Calculated properties

When the reaction chd* → cyclo[CH2CHCHCHCHCH]* + H* on Ir(111) precovered with 3.1 acac per nm² (1.61 nm² cell, acac: acetylacetonate, chd: 1,3-cyclohexadiene) is calculated with r²SCAN+rVV10//rev-vdW-DF2 (remark: the same calculation in rev-vdW-DF2 missed its lab check on clean surfaces' barriers; the layer has a lower arrangement that the search missed; the layer rearranges into a higher form than its reference, and a lower one may exist; the search may have missed a lower arrangement of the layer), the activation energy from the adsorbed reactant is 0.52 eV and the E_TS relative to the gas-phase reactant is 0.04 eV.

We ran r2SCAN on layered hexagonal (held flat) AlN with Zn on 8.33% of the cation sites and Zr on 8.33% of the cation sites (clamped to the wurtzite phase's (0001) plane at 0% biaxial strain, one quasi-random Al40Zn4Zr4N48 cell) (remark: not checked against measurements) and found that its unit-cell edge length a is 3.169 angstrom and its lattice constant c is 4.564 angstrom.

When boron diffusion along the CSL heterointerface of W(110) and N-terminated TiN(111) (matched at 14:13 surface cells, rotated by 0.8°, TiN strained by 0.8% and -2.2%) is calculated with RPBE (remark: the same calculation in r2SCAN missed its lab check; an idealized interface), the B interstitial migration barrier along [-111] is 2.66 eV and the B interstitial migration barrier along [1-12] is 2.66 eV.

When an O atom (in C3H8O2Ti; bonded to H and Ti; accepting an H bond from O, donating an H bond to O) of the adsorbed product of the step (O)2Ti(OiPr)2* + H2O → (O)2Ti(OH)(OiPr)* + iPrOH (earlier: Ti(OiPr)4 binds at O-H and loses OiPr as iPrOH, then the grafted group loses OiPr as iPrOH to another O-H) on TiO2(001) (anatase, hydroxylated, terminal OH at 4.7 nm⁻²) (coverage 0.78 per nm²) is calculated with PBEsol ΔSCF on r²SCAN+rVV10 geometries (remark: its lab check passed, but had no case like this; the real surface's full reconstruction is left out; the product may have lower forms), the O 1s core-level binding energy (CLBE, from the surface's pre-adsorption vacuum level, aligned to one measured peak) is 536.54 eV and the ΔBE(O 1s) vs. the substrate peak is 0.86 eV.

When a Ga atom (bonded to 4 O; 3.59 Å from the defect) at interstitial H (charge -1; as H on metal; nearest metals Ga at 1.5 Å, Ga at 2.6 Å, Ga at 2.6 Å, In at 2.9 Å and Zn at 3.2 Å) in a-InGaZnO (In:Ga:Zn = 1:4:1) is calculated with r2SCAN (remark: not checked against measurements; a learned potential made the glass; usually not the lowest form at this charge; includes a lasting rearrangement of the glass; without the cell's charged background, about 0.2 eV higher per unit of positive charge; with the core hole its sign may differ), the initial-state Ga 1s binding energy relative to the average for gallium in the defect-free film is 0.14 eV and the defect-induced initial-state shift in the Ga 1s binding energy of the same atom is 0.06 eV.

We ran LAK on r²SCAN geometries on an O atom (bonded to 4 In; to 3 In without the defect; 2.74 Å from the defect) at interstitial H (charge -1; as H on metal; nearest metals In at 1.8 Å, Zn at 1.9 Å, In at 2.8 Å, Zn at 2.9 Å and In at 2.9 Å) in amorphous In-Zn oxide (In:Zn = 5:1) (remark: such values missed their lab check; a learned potential made the glass; usually not the lowest form at this charge) and found that its C_Q(¹⁷O) is 1.13 MHz.

When gaseous ScPhCl2 (name: dichloro(phenyl)scandium) is calculated with G0W0@ωB97X-D3(BJ)//ωB97X-D3(BJ) (remark: not checked against measurements), the E_B of occupied level 13 (numbered from the HOMO, degenerate levels grouped) is 16.1 eV, the E_B of occupied level 14 (numbered from the HOMO, degenerate levels grouped) is 17.7 eV, the E_B of occupied level 15 (numbered from the HOMO, degenerate levels grouped) is 19.8 eV, the E_B of occupied level 16 (numbered from the HOMO, degenerate levels grouped) is 20.3 eV, the E_B of occupied level 17 (numbered from the HOMO, degenerate levels grouped) is 23.8 eV and the E_B of occupied level 18 (numbered from the HOMO, degenerate levels grouped) is 24.0 eV.

We ran r²SCAN+rVV10//rev-vdW-DF2 on the reaction CH3CH* → CH2CH* + H* on Al/Cu-terminated θ-CuAl2(101) (remark: the same calculation in rev-vdW-DF2 missed its lab check) and found that its activation energy from the adsorbed reactant is 1.06 eV.

When Cl elimination from adsorbed Si2Cl6 to adsorbed SiCl2SiCl3 on Si-terminated ZrSi2(021) (lattice axes c < a < b) is calculated with rev-vdW-DF2 (remark: DFT didn't follow the whole path), the Si–Cl distance in the transition state, breaking bond is 2.11 angstrom, the magnitude of the imaginary frequency at the transition state in the rigid-slab approximation is 54 cm-1, the Bader charge on the adsorbate in the transition state (net) is -0.29 e and the ZPVE correction to the forward barrier height is -0.02 eV.

We ran PBEsol with a finer k-mesh on r²SCAN+rVV10 geometries on a wurtzite-phase Al0.67Sc0.33N (0001) layer between two grounded Ru (0001) contacts (8 cation planes thick, ordered alloy with zigzag chains of the rarer cation, hcp Ru strained to fit the film, abrupt single-domain model, with 2/3 N added for each outermost cation at its top interface, polarized away from the top interface) (remark: the same calculation in HSE06 missed its lab check) and found that its n-type SBH (polarization away from the interface) is 2.02 eV, its electron SBH at the interface on the head side of the polarization vector is 1.31 eV, its p-type SBH (polarization away from the interface) is 0.62 eV and its hole injection barrier at the electrode to which the polarization points is 1.33 eV.

When an O atom (neighbours Ga at 1.84 Å (which has 4 O), Ga at 1.90 Å (5 O), In at 2.11 Å (5 O); 2.9 Å from the defect) at an O vacancy (charge +2; the missing O was bonded to 2 Ga and 1 Zn; nearest metals Ga at 1.9 Å, Zn at 2.6 Å, Ga at 2.6 Å, Ga at 3.3 Å and Zn at 3.4 Å) in a-InGaZnO (In:Ga:Zn = 1:3:2) is calculated with r²SCAN ΔSCF (remark: not checked against measurements; a learned potential made the glass; without the cell's charged background, about 0.2 eV higher per unit of positive charge), the O 1s chemical shift in binding energy, referenced to the average of all O sites in the defect-free film is 0.10 eV.

When one NO molecule in Si22C22O33H66 model of organosilicate glass (SiCOH) with a methyl-to-silicon ratio of 1 (at one cell's lowest site, centred 1.07 Å from the nearest atom of the undisturbed glass, closest contact O to H 2.72 Å, at rest) is calculated with r²SCAN+rVV10 (remark: the glass is a bond-switching model; the search can miss sites where the gas takes an electron or reacts), the net Bader charge on the molecule is -0.02 e, the fraction of the free-molecule spin retained on the molecule is 0.99, the separation of the bonded atoms in the molecule is 1.166 angstrom, the maximum atomic displacement of the glass is 3.33 angstrom and the E_strain (glass) is 0.04 eV.

When the Cl adatom on Si-terminated tetragonal WSi2(112) at an initial Br coverage of 6.4 nm⁻² (1.24 nm² cell) is calculated with r²SCAN+rVV10//rev-vdW-DF2 (remark: the same calculation in rev-vdW-DF2 missed its lab check on clean surfaces; the surface itself rearranges; the layer rearranges into a higher form than its reference, and a lower one may exist; the layer has a lower arrangement that the search missed), the adsorbate binding energy (negative = attractive) is -3.30 eV and the coverage-induced change in adsorption energy from the clean surface (positive if weaker) is 0.63 eV.

We ran HISS on an O vacancy near the interface of HfO2 on Ge(001) (0.4 Å into the amorphous HfO2 from interface 1, the upper (001) face of Ge against HfO2) (remark: one site in one model; shallow levels aren't counted) and found that its charge state of lowest formation energy over the whole Ge band gap is 0.00 e.

We ran r²SCAN+rVV10 on polar orthorhombic HfO2 (space group Pca2_1) with 6.25% of the cations replaced by Al and 6.25% by Ta ((001) film at 0% biaxial strain, one quasi-random Hf28Al2Ta2O64 cell, uniform polarization reversal with the polar and spacer layers swapping roles) (remark: not checked against measurements) and found that its polarisation switching barrier is 50.0 meV per formula unit, its ΔE(reversed − initial), same dopant site occupancy is 9.4 meV per formula unit and its spontaneous polarisation along c, taken as half the switched charge is 48.9 μC/cm2.

When the aqueous cleavage of the Si-O bond of Si(OH)3-OGa(OH)2(H2O) (a cluster model of a silicate of Ga) by F⁻ (3 further explicit waters, etchant at 1 mol/L, an alternative to the lowest path found, associative path) is calculated with LC-ωPBE-D3(BJ)/SMD//B3LYP-D4 (remark: this method missed its lab check; the metal has fewer neighbors than in many solids, so may react far more easily than its film; the metal may hold too few waters; forms with a further bridge, which can be much lower, were left out), the effective activation Gibbs energy at 25 °C (maximum rise above the lowest preceding minimum, reactants included) is 61.9 kJ mol⁻¹.